Calculations on the La<sub>2</sub>PbSb<sub>2</sub>Te<sub>2</sub>Se (0 0 1) surface in P4/nmm, no. 129 (slab: large) with BEEF-vdW, on RPBE's structures (remark: relaxed again to a volume 9% larger than its try's) yield an E<sub>ads</sub>(O) from BEEF-vdW of 0.38 eV. With DFT (LDA), we obtain for RuMgSi in P4/nmm, no. 129 an average volume per atom of 16.1 Å^3/atom. Calculations on Al<sub>4</sub>Ga<sub>2</sub>Zn<sub>3</sub>Se<sub>12</sub> in C2, no. 5 with the study of doping limits (r2SCAN+rVV10, against HSE06's band edges) yield a p-type doping limit above the VBM of 0.95 eV, an E<sub>CBM</sub> − E<sub>pin</sub> for n-type doping of 1.23 eV and a doping limit (lesser of n-type and p-type) of 0.95 eV. Calculations on Bi<sub>2</sub>Hg<sub>2</sub>PtPd in P-1, no. 2 with r2SCAN+rVV10 yield an E<sub>f</sub> of -0.16 eV/atom.